Calculations on WMo3S4Te4 in Pm (+1.5% biaxial strain in the (001) plane) with r²SCAN+D3(BJ) yield a first-shell W bond distance (max.) of 2.859 Å and a strain perpendicular to the (001) plane of -1.663 %. Calculations on WMoO6 in P2_1 (-0.75% strain applied along the [010] axis) with DFT-PBEsol yield a first-shell W bond distance (max.) of 2.148 Å and a mean transverse normal strain of -0.284 %. Calculations on Ta3W2C5 in Immm (+1% isotropic strain within the (001) plane) with DFT-PBE yield a first-shell W bond distance (max.) of 2.239 Å and a strain perpendicular to the (001) plane of -0.692 %. Calculations on WMoS4 in Pm (+1.2% isotropic strain within the (001) plane) with PBE+D3(BJ) yield a first-shell W bond distance (max.) of 2.800 Å and a strain perpendicular to the (001) plane of -1.396 %.